{"formula": "Cs2HfS3", "sg": "Cmcm, #63", "case": "temperature: 100", "xc": "r2SCAN+rVV10", "lattice thermal conductivity κ_L in the c direction at 100 K from the phonon BTE with the r2SCAN functional [W/m·K]": 2.74}
{"formula": "calcite-type lutetium borate", "case": "temperature: 100", "xc": "DFT-r2SCAN", "lattice thermal conductivity κ_L in the c direction at 100 K from the phonon BTE with the r2SCAN functional [W/m·K]": 38.86}
{"formula": "K3BAs2", "sg": "C2/c", "case": "temperature: 100", "xc": "DFT-r2SCAN", "lattice thermal conductivity κ_L in the c direction at 100 K from the phonon BTE with the r2SCAN functional [W/m·K]": 2.47}